Si/Cu(110) (fcc) with one Si adatom per cell, 108 Å² surface cell by r²SCAN (remark: not checked against measurements) -> fraction of reflected electrons with conserved in-plane wavevector 0.52, electron interband reflection coefficient 0.00
CsCl-type ScAl(110) under a thin melt-quenched TiN layer, layer of 44 atoms per nm², mean of 2 samples, 128 Å² surface cell by r²SCAN (remark: not checked against measurements; a learned potential made the layer; the bare face reconstructs in this cell; so thin a layer can crystallize, which makes the result depend on the cell) -> fraction of reflected electrons with conserved in-plane wavevector 0.57, electron interband reflection coefficient 0.25